Calculated properties

r2SCAN, of the electrons alone gives ZrOsTe (space group F-43m) a RI of 4.137 and a n_max − n_min of 0.000. Experimentally, Nb2O5 (B, C2/c) has a refractive index of 2.64 (at 632.8 nm). r2SCAN, of the electrons alone, at long wavelengths predicts that Nb2O5 (space group C2) has a RI of 2.185 and a n_max − n_min of 0.089. r2SCAN, of the electrons alone, at long wavelengths gives Sr2K4Sb2O (space group I4/mmm) a RI of 2.453 and a n_max − n_min of 0.199. r2SCAN, of the electrons alone, at long wavelengths gives Ti2O3(CNO)2 (space group P-1) a RI of 2.182 and a n_max − n_min of 0.417.